the Boltzmann equation for a metal (r²SCAN, scaled by Ziman's formula, with PBEsol's spin-orbit correction) gives ZrSnGe [Cmcm] a Ziman resistivity ρe-ph at T = 77 K (r²SCAN plus SOC correction, if any) of 7.57 micro-ohm cm.
r²SCAN+rVV10 predicts that the (01-11) facet of tin ditelluride [P-3m1] has an electron work function of 5.33 eV.
r²SCAN, from the optical spectrum gives Li2NiIn [F-43m] a Drude plasma frequency of 6.62 eV.
r²SCAN+rVV10 gives Pd5Cd3 [I4/mmm] a volume per atom of 16.1 Å³/atom.
Meep, on r²SCAN+U with the gap of HSE06 predicts that CrSbO4 [Cmmm] has a wire grid polarizer contrast ratio at 248 nm of 4.3 dB and a 248 nm transmittance as a wire-grid polarizer of 86 %.
DFT (r2SCAN) predicts that Fe3Zn5 [Cmmm] has a modulus of elasticity in shear of 55 GPa and a Young modulus of 144 GPa.
r²SCAN+rVV10 gives Sr2NI [R-3m] a magnetization M of 0.00 μB per atom.
DFT (r2SCAN) gives Ti3SnC2 MAX phase [P63/mmc] a magnetization M of 0.00 μB per atom.
TASK gives Cu2BeGeS4 [I-42m] a calculated TASK lowest direct band gap minus fundamental band gap of 0.13 eV.
phonons at Γ and the response to a field (r²SCAN+rVV10) gives ZnBeSe2 [I-42d] a static dielectric constant used in AMSET of 8.5 and an effective PO phonon energy ħω_PO of 39 meV.
r²SCAN+U gives Na4Ni3Sb2O10 [C2/m] a mass density of 5.13 g/cc and an energy above the lowest-energy combination of other phases of 18 meV/atom.
DFT (r2SCAN) gives NdBiO2Cl2 [P4/nmm] a volume per atom of 18.8 Å³/atom.
r²SCAN0 gives Ba2LuBiO6 [R-3] a calculated bandgap energy of 4.84 eV.
r²SCAN+rVV10, with independent particles gives HgIn4Te3 [P2/c] a 365 nm k value of the film of 3.18 and a refractive index n of the film at 365 nm of 1.89.
DFT (r2SCAN) gives the (010) surface of Zn3Se2S [Cc] a surface formation energy of 0.45 J m⁻².
hybrid DFT (HSE06) gives LuScN2 [R-3m] a calculated Eg^dir of 1.73 eV and a calculated E_gap with SO coupling of 0.80 eV.
DFT (r2SCAN) predicts that FeBi2 [I4/mcm] has a formation energy from the elements of 0.36 eV/atom.
DFT (r2SCAN) gives NaCu3Al9 [C2/m] a volume per atom of 15.6 Å³/atom.
r²SCANh predicts that Bi2NiO6 [P42/mnm] has a calculated Eg^dir of 0.47 eV, a mass density of 8.53 g/cc and an energy above the lowest-energy combination of other phases of 42 meV/atom.
r²SCAN with the coupling to phonons gives V3Mo2Ru [Cmmm] a Sommerfeld coefficient γ (r2SCAN, SOC-corrected where applicable) of 9.55 mJ/(mol K²).
Measurements on Hf0.5Ti0.5O2 (orthorhombic, Pbcn) find an optical gap of 3.42 eV (nanostructure, nanocrystalline sputtered film, allowed indirect transition, optical transmission). hybrid DFT (HSE06) predicts that ordered Hf0.5Ti0.5O2 [P21212] has a calculated bandgap energy of 4.34 eV.
r²SCAN+rVV10 predicts that the (0001) surface of Dy2O3 [P-3m1] (remark: 4f levels left out) has a valence band maximum below the vacuum level of 6.66 eV.
linear response in r²SCAN gives Lu3SeS2 [P-3m1] an electron-phonon mass enhancement parameter λ of 1.00.
r²SCAN+rVV10 predicts that the (001) facet of HfCu [Cmcm] has an electron work function of 4.14 eV.